DFT results

We ran HSE06 on Cd3HgS2Te2 (space group No. 156) and found that its a-axis lattice constant is 4.401 Å, its c lattice constant is 14.43 Å, its crystal density is 5.880 g cm⁻³, its mean nearest-neighbour distance is 2.629 Å and its shortest interatomic distance is 2.545 Å.
We ran r2SCAN on a Pb_Cu center (site 1 of 2) in kesterite-type CZGS (1 of 8 replaced) and found that its a-axis lattice constant is 5.413 Å, its c lattice constant is 10.71 Å, its average nearest-neighbor distance at the 4-coordinate dopant site is 2.738 Å and its change in average atomic volume is 5.883 %.
We ran r2SCAN on Cl substituting for P in HfZrAsP (space group P63mc) (1 in 8) and found that its a-axis lattice constant is 3.753 Å, its c lattice constant is 12.56 Å, its average nearest-neighbor distance at the 6-coordinate dopant site is 2.713 Å and its change in average atomic volume is 0.341 %.
When a Cs_Fr center in FrTlCl3 (space group No. 148) (1 of 6 replaced) is calculated with PBEsol, the a-axis lattice constant is 7.892 Å, the c lattice constant is 18.78 Å, the average nearest-neighbor distance at the 12-coordinate dopant site is 3.910 Å and the change in average atomic volume is -0.246 %.
We ran HSE06 on Cs2ScInO4 (space group P2/m) and found that its a-axis lattice constant is 5.867 Å, its unit cell dimension b is 3.366 Å, its c lattice constant is 6.997 Å, its crystal density is 6.134 g cm⁻³, its mean nearest-neighbour distance is 2.403 Å and its avg. distance from Cs to its 6 NNs is 3.003 Å.
When a Ga_Cd center (site 4 of 4) in Cd4HgSeTe4 (space group No. 1) (1 of 12 replaced) is calculated with r2SCAN, the a-axis lattice constant is 4.566 Å, the unit cell dimension b is 6.470 Å, the c lattice constant is 12.13 Å, the average nearest-neighbor distance at the 4-coordinate dopant site is 2.735 Å and the change in average atomic volume is -0.073 %.
When Ta4N5 (space group No. 87) is calculated with r2SCAN, the a-axis lattice constant is 6.864 Å and the c lattice constant is 4.267 Å. As measured, it has a = 6.84, c = 4.241 Å (tetragonal).
When a Bi_Te center (next to 3 Ca, 1 Pb and 2 Sr) in SrCa2PbTe4 (space group No. 10) (1 of 16 replaced) is calculated with r2SCAN, the a-axis lattice constant is 7.976 Å, the unit cell dimension b is 4.642 Å, the c lattice constant is 7.973 Å, the average nearest-neighbor distance at the 6-coordinate dopant site is 3.307 Å and the change in average atomic volume is 0.586 %.
When Te substituting for S in MgS (space group P42/mnm) (1 in 16) is calculated with HSE06, the a-axis lattice constant is 6.883 Å, the c lattice constant is 4.089 Å, the average nearest-neighbor distance at the 4-coordinate dopant site is 2.720 Å and the change in average atomic volume is 2.475 %.
We ran r2SCAN on a Sb_Te center (site 1 of 2) in PbSn5Te6 (space group No. 12) (1 of 18 replaced) (remark: doubtful: the cells may differ in a second way, such as a distortion that only some of them made, so their differences needn't come from the stated change) and found that its a-axis lattice constant is 7.945 Å, its unit cell dimension b is 13.51 Å, its c lattice constant is 7.854 Å and its change in average atomic volume is 0.215 %.
When an In_Cd center in CsMg2Cd2As3 (space group No. 47) (1 of 8 replaced) is calculated with r2SCAN, the a-axis lattice constant is 4.448 Å, the unit cell dimension b is 4.603 Å, the c lattice constant is 10.84 Å, the average nearest-neighbor distance at the 4-coordinate dopant site is 2.726 Å and the change in average atomic volume is 0.846 %.
We ran PBEsol on CaMg6Gd (space group No. 187) and found that its a-axis lattice constant is 6.708 Å, its c lattice constant is 5.231 Å, its crystal density is 2.795 g cm⁻³, its mean nearest-neighbour distance is 3.234 Å and its avg. distance from Gd to its 12 NNs is 3.313 Å.
We ran r2SCAN+D3(BJ) on a Cl_S center (site 5 of 6) in W2MoS6 (space group No. 1) (1 of 24 replaced) and found that its a-axis lattice constant is 3.178 Å, its unit cell dimension b is 7.187 Å, its c lattice constant is 7.866 Å, its average nearest-neighbor distance at the 3-coordinate dopant site is 2.532 Å and its change in average atomic volume is 0.481 %.
When a Ge_Sb center in Ga2AlPSb2 (space group No. 8) (1 of 10 replaced) is calculated with r2SCAN, the a-axis lattice constant is 7.200 Å, the unit cell dimension b is 12.49 Å, the c lattice constant is 4.136 Å, the average nearest-neighbor distance at the 4-coordinate dopant site is 2.452 Å and the change in average atomic volume is -1.555 %.
We ran r2SCAN on Ni substituting for Fe in LaCrFeP2 (space group I-4m2) (1 in 5) and found that its a-axis lattice constant is 3.759 Å, its c lattice constant is 11.99 Å, its average nearest-neighbor distance at the 4-coordinate dopant site is 2.286 Å and its change in average atomic volume is 0.023 %.
When Cs3PtH5 (space group No. 127) is calculated with r2SCAN, the a-axis lattice constant is 8.145 Å and the c lattice constant is 6.251 Å.
When Te substituting for Al in rhombohedral BiAlO3 (space group R3c) (1 in 8) is calculated with HSE06, the a-axis lattice constant is 5.507 Å, the c lattice constant is 13.52 Å, the average nearest-neighbor distance at the 6-coordinate dopant site is 2.273 Å and the change in average atomic volume is 6.378 %.
When a H_O center (site 2 of 3) in BaSrAl4O8 (space group No. 44) (12.5% H doping) is calculated with r2SCAN, the a-axis lattice constant is 8.409 Å, the unit cell dimension b is 9.143 Å, the c lattice constant is 5.208 Å, the average nearest-neighbor distance at the 2-coordinate dopant site is 1.771 Å and the change in average atomic volume is 3.453 %.
When a Mo_Mn center in MnFePtNi5 (space group No. 47) (1 of 4 replaced) is calculated with r2SCAN, the a-axis lattice constant is 3.588 Å, the unit cell dimension b is 5.132 Å, the c lattice constant is 5.134 Å, the average nearest-neighbor distance at the 12-coordinate dopant site is 2.563 Å and the change in average atomic volume is 0.672 %.
We ran r2SCAN on Nb substituting for Sb in CuSbS (space group Pnma) (1 in 8) and found that its a-axis lattice constant is 11.94 Å, its unit cell dimension b is 3.996 Å, its c lattice constant is 5.497 Å, its average nearest-neighbor distance at the 4-coordinate dopant site is 2.678 Å and its change in average atomic volume is -2.834 %.
We ran r2SCAN on HfPtGe (space group No. 189) and found that its a-axis lattice constant is 6.722 Å, its c lattice constant is 3.890 Å, its crystal density is 14.60 g cm⁻³, its mean nearest-neighbour distance is 2.610 Å and its shortest interatomic distance is 2.506 Å.
We ran r2SCAN on YAg7Al5 (space group No. 5) and found that its a-axis lattice constant is 10.68 Å, its unit cell dimension b is 9.137 Å and its c lattice constant is 5.353 Å.
When a Sb_Bi center in orthorhombic bismuth chromite (1 of 8 replaced) is calculated with HSE06 (remark: not the ground state; doubtful: the cells may differ in a second way, such as a distortion that only some of them made, so their differences needn't come from the stated change), the a-axis lattice constant is 5.569 Å, the unit cell dimension b is 7.862 Å, the c lattice constant is 5.424 Å, the average nearest-neighbor distance at the 8-coordinate dopant site is 2.530 Å and the change in average atomic volume is 2.652 %.
When a W_Co center in Mn2CoAl (space group No. 216) (12.5% W doping) is calculated with r2SCAN (remark: doubtful), the a-axis lattice constant is 5.934 Å, the average nearest-neighbor distance at the 8-coordinate dopant site is 2.657 Å and the change in average atomic volume is 1.404 %.